First-principles data

When TiCo4Pt (F-43m) is calculated with r2SCAN+rVV10 (remark: doubtful), the density of states within about 0.4 eV of the Fermi level is 1.046 states/eV per atom, the spin polarisation near the Fermi level is -56.79 % and the largest spin moment on one atom is 1.872 μB.